| compound | symmetry | system | theory | mean nearest-neighbour distance [angstrom] | height difference between the highest and lowest nuclei in the film [angstrom] | smallest interatomic separation [angstrom] |
|---|---|---|---|---|---|---|
| ThRhGa | P-62m, no. 189 | (10-10) surface, 18.4 Å film | DFT (r2SCAN) | 2.750 | 17.15 | 2.612 |
| ordered Hf$_{0.5}$Zr$_{0.5}$N | P4/mmm, no. 123 | (110) surface, 4.6 Å film | DFT-PBE | 2.218 | 2.381 | 2.177 |